Simulation summary

Task: estimate the DD-PBE0 on HSE06 geometries result for the complex formed by a vacant Si site and B on the Si site in zinc-blende SiGe (an ordered alloy, charge -1, spin 1, about Cs symmetry, nucleus: Ge with 3 Si at 2.42 to 2.43 Å, 3.54 Å from the atom with the most spin, mean of 2 alike) (remark: the isotropic part lacks core polarization).
Answer: isotropic ⁷³Ge hyperfine constant -89.2 MHz and anisotropic ⁷³Ge hyperfine coupling constant b (A∥ = a + 2b) -6.15 MHz